First-principles data

AlB<sub>2</sub>N<sub>2</sub>P (space group P3m1) was studied in rVV10, where its lowest optical phonon at the zone centre (negative if imaginary) equals 14.44 cm⁻¹.
Within r²SCAN+D3(BJ), NbMoS3Se (space group P3m1) (+0.75% uniaxial strain along [11-20]) is found to have a lowest optical phonon at the zone centre (negative if imaginary) of 26.02 cm⁻¹.
Within AM05, Ba<sub>2</sub>FeO<sub>6</sub>Sc (space group Fm-3m) (remark: not the ground state) is found to have a lowest optical phonon at the zone centre (negative if imaginary) of 125.9 cm⁻¹.
Cu<sub>2</sub>SeTe<sub>2</sub> (space group C2/m) (at the lattice parameters of Ag<sub>2</sub>Te<sub>2</sub>Se) was studied in PET-MAD-S 1.6 (machine-learned potential), where its lowest optical phonon at the zone centre (negative if imaginary) equals -104.2 cm⁻¹.